Computed values

When an O dangling bond (backed by one Si) with added F near the interface of SiO2 on Si(001) (4.0 Å into the a-SiO₂ from interface 1) is calculated with HSE06 (remark: one site in one model; the site was built around H, so may be tight; a lower structure may be missing; the passivant doesn't stay bonded at the defect; the defect moves or rebonds away from this site; not checked against measurements), the F dissociation energy to an interstitial site 4.3 Å into a-SiO₂, EF at the Si VBM (positive if bound) is -0.51 eV, the fluorine binding energy relative to the interstitial 4.3 Å inside amorphous SiO₂, with the Fermi level at the middle of the Si band gap (positive if bound) is -1.05 eV and the Eb,F (positive if bound) w.r.t. interstitial F 4.3 Å into amorphous SiO₂ at EF = EC(Si) is -1.05 eV.